When C<sub>12</sub>H<sub>18</sub>CdN<sub>10</sub>O<sub>10</sub>P<sub>2</sub> in No. 2 is calculated with r2SCAN+rVV10, the mean Bader charge (Cd) is 1.41 e, the mean Bader charge (C) is 0.35 e, the mean Bader charge (P) is 3.87 e, the mean Bader charge (O) is -1.46 e, the mean Bader charge (N) is -0.62 e and the mean Bader charge (H) is 0.42 e. When Ba<sub>2</sub>MgTe<sub>3</sub> (barium magnesium telluride) in No. 62 is calculated with r2SCAN+rVV10, the mean Bader charge (Ba) is 1.42 e, the mean Bader charge (Mg) is 1.60 e and the mean Bader charge (Te) is -1.48 e.